Computed values

clean Ru(0001) vs. SiOCH modelled as methylated a-SiO2 with 2.8 Si-CH3/nm² and 1.4 OH/nm², initial uptake of tricarbonyl(trimethylenemethane)ruthenium after the inhibitor CF3COOH (100 Pa; a layer with a one-molecule gap in each cell wherever it stays), precursor at 10 Pa by transition-state theory on rev-vdW-DF2//r2SCAN+rVV10 (no better than guessing on published processes) (remark: this method missed its lab check on sticking probabilities; first steps on ideal surfaces, not a film's selectivity; one patch of a glass that a learned potential made; the slab may have a lower form; this approach missed its lab check on selectivity) => log10 of the uptake rate on Ru(0001) over that on SiOCH (150 °C) -22.8